First-principles data

## SrCaO₄ (space group I422), +1.5% uniaxial strain along [001]
vdW-DF2 results
E_strained − E_unstrained: 2.029 meV per atom
tension-positive uniaxial stress: 3.158 GPa

## Cd₄TeSeS₂ (space group Cm)
r2SCAN results
enthalpy of formation: -0.70 eV per atom

## NiTiP (space group Pnma)
PBE results
average volume per atom: 12.5 A^3/atom

## GaAuRb₂Br₆ (space group Fm3̄m)
PBE results
DOS within ~0.2 eV of EF: 0.175 states/eV per atom